First-principles data

compound, symmetry, system, functional, remark, result
InSbSeTe2, -, "neutral selenium monovacancy in a sheet, 35 atoms per supercell", HSEsol, doubtful, E_vac − E_VBM 5.51 eV
SrPt2CuSi2, P-3m1, "Pb substituting for Si, 1 in 8", r²SCAN+SOC, -, electronic DOS in a window of about ±0.4 eV centered on the Fermi energy 0.326 states/eV per atom
(11-20) Ni2AgIn2 surface, No. 156, t_film = 6.4 Å, HSEsol, -, calculated E_g 0.00 eV
TaSe4, No. 15, "neutral antisite selenium on the tantalum sublattice, 30 atoms per supercell", DFT-PBEsol, -, electronic DOS in a window of about ±0.4 eV centered on the Fermi energy 0.281 states/eV per atom
Li2PtF6, P42/mnm, "neutral F vacancy (site 1 of 2), 36-atom cell", DFT-PBEsol, -, net spin magnetisation per cell 1 Bohr magnetons; largest atomic spin magnetic moment 0.470 Bohr magnetons
Mg2Cd3Te5, I-4m2, -, hybrid DFT (HSE06), -, atomic volume 34.7 A^3/atom
Nb4NiPdS8, No. 2, -, DFT-PBEsol, -, electronic DOS in a window of about ±0.4 eV centered on the Fermi energy 0.597 states/eV per atom; isotropic shear modulus μ (Hill approximation) 51.20 GPa; Young's modulus (Voigt–Reuss–Hill average) 133.4 GPa; largest normal-mode wavenumber at the simulation cell's Brillouin-zone center 401.8 cm⁻¹; ΔE_mix vs. C2/m Nb2PdS4 and C2/m Nb2NiS4 8.435 meV/atom; Voigt-Reuss-Hill Poisson ratio ν_VRH 0.303
(100) CaTi2WO8 surface, No. 12, t_film = 7.0 Å, DFT (r2SCAN), -, CBM depth below vacuum 4.48 eV